Compound; Space group; Case; Functional; Result
tetragonal HgZn2PAs; P4mm, #99; -; PBE; density 6.483 g/cm³
rhombohedral ZnRuPBi; R3m, #160; -; r2SCAN; "density of states within about 0.2 eV of the Fermi level 0.493 states/eV per atom; mean Fermi velocity 6.256 10⁵ m/s"
tetragonal ordered Ge0.5Si2.5N4; I-4, #82; +4.5% biaxial strain in the (100) plane, other dimensions held; r2SCAN; "mean distance to the nearest neighbour 1.792 Å; shortest distance from N to its first shell of neighbours 1.771 Å; longest distance from N to its first shell of neighbours 1.894 Å"
orthorhombic InB3N4; Imm2, #44; at 3 GPa; r²SCAN+D3(BJ); volume 10.5 Å³ per atom